Computed values

1. BaPdCuSi in R3m, Ag substituting for Cu, 12.5% Ag: DFT-PBEsol electronic density of states near the Fermi level (within about 0.4 eV) 0.493 states/eV per atom
2. hexagonal InLaZn in P63mc, #186, mercury substituting for indium (Hg_{In}), 1/8 substitution: r2SCAN+SOC electronic density of states near the Fermi level (within about 0.4 eV) 0.464 states/eV per atom
3. triclinic Cu3Ge5K2O14 in P-1, #2, gallium substituting for germanium (Ga_{Ge}) (site 3 of 3), 1/5 substitution: HSEsol (remark: doubtful) computed largest E_g near the Fermi energy 1.627 eV
4. Ti3TaNb in C2/m: SevenNet-l3i5 (machine-learned potential) (remark: without LO-TO splitting) highest-frequency Γ mode without LO–TO splitting 168 cm-1
5. 6R-tantalum disulfide, tellurium substituting for tantalum (Te_{Ta}) (site 2 of 2), 1/8 substitution: r2SCAN+rVV10 energy of substitution 5.2 eV
6. Ca6Au5Cu in Cmmm, neutral Au vacancy (site 3 of 3), 36-atom cell: DFT-r2SCAN electronic density of states near the Fermi level (within about 0.4 eV) 0.619 states/eV per atom
7. orthorhombic strontium stannate in Pnma, #62, yttrium substituting for strontium (Y_{Sr}), 1/8 substitution: vdW-DF3-opt1 (remark: doubtful: it includes the strain energy of another functional's geometry) energy of substitution -0.8 eV
8. tetragonal Bi2K2Sc2Se in I4/mmm, #139, chlorine substituting for selenium (Cl_{Se}), 1/5 substitution: DFT-PBEsol energy of substitution 0.0 eV